Q: What does r2SCAN give for ordered In0.25Al0.5Ga0.25P0.5Sb0.5 (P1)?
A: The harmonic average of the effective mass of holes over crystal directions is 0.211 m_0, the Voigt–Reuss–Hill shear modulus is 38.06 GPa, the Young's modulus (Voigt–Reuss–Hill average) is 95.77 GPa, the enthalpy of mixing ΔH_mix from the C2 end members InGa3P2Sb2 and InAl3P2Sb2 is 2.309 meV/atom, the Poisson's ratio (Voigt–Reuss–Hill average) is 0.258 and the H_V (empirical estimate) is 5.747 GPa.

Q: What does rVV10 give for V2SnPt2Se10 (Cm)?
A: The computed bandgap energy is 0.00 eV.

Task: estimate the r²SCAN+rVV10 result for Ge substituting for W in 2H-WSe2 (P63/mmc) (1 in 18) (remark: doubtful: it includes the strain energy of another functional's geometry).
Answer: substitution energy E_sub 4.11 eV

Task: estimate the HSE06+D3(BJ) result for a neutral missing Se atom (site 1 of 5) in ordered Ga0.875Al0.125Se0.625S0.375 (P3m1) (supercell size: 48 atoms).
Answer: computed largest energy gap near the Fermi level 1.222 eV and computed highest occupied to lowest unoccupied eigenvalue gap 1.222 eV